dissociation of adsorbed SiFI3 into adsorbed SiFI2 and I on the Co/Si-terminated CoSi(100) surface by rev-vdW-DF2 (remark: not checked against measurements) => reaction energy relative to isolated adsorbed species, without coadsorbate interactions -0.55 eV